bare (10$\bar{1}$0) facet of hexagonal wurtzite ZnO, Cl atom (in BCl2; bonded to B) of reacted BCl3 (split into BCl2 (on O and Zn) and Cl (on Zn)), coverage 0.75 per nm² | HSE06 ΔSCF on r2SCAN+rVV10 geometries (remark: its lab check passed, but had no case like this; other products may be lower) | Cl 2p3/2 binding energy (referenced to the vacuum level of the adsorbate-free surface, calibrated to one measured line): 205.70 eV
bare Si(111), with adatoms and rest atoms (2×2), Cl atom (in BCl2; bonded to B; one of 2 alike) of reacted BCl3 (split into BCl2 (on Si) and Cl (on Si)), coverage 0.65 per nm² | HSE06 ΔSCF on r2SCAN+rVV10 geometries (remark: its lab check passed, but had no case like this; the real surface's full reconstruction is left out; other products may be lower; less sure, as electrons probably drifted into a level that the hole pulls down) | Cl 2p3/2 binding energy (referenced to the vacuum level of the adsorbate-free surface, calibrated to one measured line): 204.61 eV
bare Al(111), Cl atom (bonded to Ta; Cl-Ta 2.43 Å) of intact adsorbed TaCl5, coverage 0.91 per nm² | RPBE ΔSCF on r2SCAN+rVV10 geometries (remark: its lab check passed, but had no case like this) | binding energy of the Cl 2p3/2 photoemission line (zero at the Fermi level, calibrated using one measured line): 198.22 eV
adsorbate-free Pd (111) facet, Cl atom (bonded to 3 Pd of the surface) of reacted SiCl4 (split into Cl3Si (on Pd) and Cl (on Pd)), coverage 0.95 per nm² | r2SCAN ΔSCF on r2SCAN+rVV10 geometries (remark: its lab check passed, but had no case like this; other products may be lower) | binding energy of the Cl 2p3/2 photoemission line (zero at the Fermi level, calibrated using one measured line): 198.00 eV
adsorbate-free Ir (111) facet, Cl atom (in Cl3Ti; bonded to Ti) of the adsorbed product of the step TiCl4 → TiCl3* + Cl*, coverage 0.98 per nm² | r2SCAN ΔSCF on r2SCAN+rVV10 geometries (remark: its lab check passed, but had no case like this; the product may have lower forms) | binding energy of the Cl 2p3/2 photoemission line (zero at the Fermi level, calibrated using one measured line): 198.11 eV
clean TiN(100), Cl atom (bonded to Ti of the surface) of the adsorbed product of the step AlCl3 → AlCl2* + Cl*, coverage 0.86 per nm² | r2SCAN ΔSCF on r2SCAN+rVV10 geometries (remark: its lab check passed, but had no case like this; the product may have lower forms) | binding energy of the Cl 2p3/2 photoemission line (zero at the Fermi level, calibrated using one measured line): 197.98 eV
clean monoclinic HfO$_2$(001) surface, Cl atom (bonded to 2 Hf of the surface; Cl-surface Hf 2.51 to 2.79 Å) of reacted Si2Cl6 (split into Cl4Si2 (on O) and 2 × Cl (on Hf)), coverage 0.95 per nm² | PBEsol ΔSCF on r2SCAN+rVV10 geometries (remark: its lab check passed, but had no case like this; the surface is metastable, as it has a lower form; other products may be lower) | Cl 2p3/2 binding energy (referenced to the vacuum level of the adsorbate-free surface, calibrated to one measured line): 204.87 eV
bare Si0.5Ge0.5(100), with buckled dimers (p(2×2)), Cl atom (bonded to Si; Cl-Si 2.11 Å; one of 4 alike) of intact adsorbed Si2Cl6, coverage 0.82 per nm² | r2SCAN ΔSCF on r2SCAN+rVV10 geometries (remark: its lab check passed, but had no case like this; one random arrangement of the alloy; at best metastable, as a reacted form is lower) | Cl 2p3/2 binding energy (referenced to the vacuum level of the adsorbate-free surface, calibrated to one measured line): 204.02 eV
OH/H-terminated Ge(100)-(2×1) (one of each per dimer, all OH on the same side of the dimer row), Cl atom (in BCl2; bonded to B; one of 2 alike) of reacted BCl3 (split into BCl2HO (with OH from the slab, with no bond to the surface) and Cl (on Ge)), coverage 0.78 per nm² | HSE06 ΔSCF on r2SCAN+rVV10 geometries (remark: its lab check passed, but had no case like this; other products may be lower) | Cl 2p3/2 binding energy (referenced to the vacuum level of the adsorbate-free surface, calibrated to one measured line): 204.59 eV
overlayer of Al$_2$O$_3$ on (001)-oriented In$_{0.5}$Ga$_{0.5}$As terminated by cations, added Cl atom (bonded to 1 Ga at 2.26 Å; 0.5 Å into the amorphous Al2O3 from the interface) at a Ga dangling bond (backed by two As and one O) with added Cl (charge 0; 0.1 Å into the In0.5Ga0.5As from the interface) in a stack | PBEsol ΔSCF on HSE06 geometries (remark: atoms' shifts narrowly missed their lab check; one small model of the interface; the alloy is an ordered stand-in) | Cl 2p3/2 line position on the binding-energy scale (In$_{0.5}$Ga$_{0.5}$As VBM at zero, calibrated to one measured line): 198.23 eV
bare Co(0001), Cl atom (in Cl2Ti; bonded to Ti, and to Co of the surface; one of 2 alike) of the adsorbed product of the step TiCl3* → TiCl2* + Cl* (earlier: TiCl4 dissociates at its bond to Cl), coverage 1.19 per nm² | RPBE ΔSCF on r2SCAN+rVV10 geometries (remark: its lab check passed, but had no case like this; the product may have lower forms) | binding energy of the Cl 2p3/2 photoemission line (zero at the Fermi level, calibrated using one measured line): 198.53 eV
adsorbate-free W (110) facet, Cl atom (in Cl3Ti; bonded to Ti) of the adsorbed product of the step TiCl4 → TiCl3* + Cl*, coverage 0.88 per nm² | r2SCAN ΔSCF on r2SCAN+rVV10 geometries (remark: its lab check passed, but had no case like this; the product may have lower forms) | binding energy of the Cl 2p3/2 photoemission line (zero at the Fermi level, calibrated using one measured line): 198.30 eV
bare r-TiO$_2$(110) (rutile phase), Cl atom (in Cl3Ti; bonded to Ti) of the adsorbed product of the step TiCl4 → TiCl3* + Cl*, coverage 0.87 per nm² | r2SCAN ΔSCF on r2SCAN+rVV10 geometries (remark: its lab check passed, but had no case like this; the product may have lower forms) | Cl 2p3/2 binding energy (referenced to the vacuum level of the adsorbate-free surface, calibrated to one measured line): 204.14 eV
α-cristobalite SiO$_2$(101) with 4.9 Q³ silanols/nm², Cl atom (in AlCl; bonded to Al) of the adsorbed product of the step O-H* + O-AlCl2* → (O)2AlCl* + HCl (earlier: AlCl3 monomer binds at O-H and loses Cl as HCl), coverage 0.61 per nm² | r2SCAN ΔSCF on r2SCAN+rVV10 geometries (remark: its lab check passed, but had no case like this; the product may have lower forms) | Cl 2p3/2 binding energy (referenced to the vacuum level of the adsorbate-free surface, calibrated to one measured line): 204.94 eV
(0001) face of beta-Si$_3$N$_4$ bearing 6.0 NH$_2$ and 6.0 NH species per square nanometre, Cl atom (in Cl4Ta; bonded to Ta; one of 4 alike) of the adsorbed product of the step N-H* + TaCl5 → N-TaCl4* + HCl, coverage 0.67 per nm² | r2SCAN ΔSCF on r2SCAN+rVV10 geometries (remark: its lab check passed, but had no case like this; the product may have lower forms) | Cl 2p3/2 binding energy (referenced to the vacuum level of the adsorbate-free surface, calibrated to one measured line): 202.41 eV
uncovered (111) face of CoSi$_2$ with a terminal silicon–cobalt–silicon trilayer, Cl atom (bonded to Mo) of intact adsorbed MoOCl4, coverage 0.91 per nm² | RPBE ΔSCF on r2SCAN+rVV10 geometries (remark: its lab check passed, but had no case like this; partly dissociated, with a bond stretched by over 18%; at best metastable, as a reacted form is lower; a charge-transfer final state, so the main line may lie higher) | binding energy of the Cl 2p3/2 photoemission line (zero at the Fermi level, calibrated using one measured line): 197.67 eV